Simulation summary

crystal, case, functional, remark, result
(101)-oriented SiO2 in the alpha-cristobalite phase with 4.9 surface Cl atoms per nm², "etch step (*O)3SiCl + HF(g) → (*O)3SiF + HCl(g) (HF replacing Cl), simulation box with 1.63 nm² in-plane area", HSE06-D3(BJ)//r2SCAN+rVV10 with a CCSD(T) cluster correction, r2SCAN+rVV10 missed its lab check on barriers, "Ea (from the adsorbed state) 1.54 eV; relative TS energy (separated reactants = 0) 1.38 eV; reverse barrier from the adsorbed products 2.11 eV; effective activation energy Ea,eff (largest rise from any state to any subsequent state, desorption included) 1.54 eV"
"Si(100)-(2×1), with one OH and one H on each dimer, and every OH on the same side of the row", "reaction O-H* + HfCl4 → O-HfCl3* + HCl, 1.18 nm² cell", HSE06-D3(BJ)//r2SCAN+rVV10, r2SCAN+rVV10 missed its lab check on barriers, activation barrier relative to the adsorbed state 0.73 eV; ETS − E(separated reactants) -0.64 eV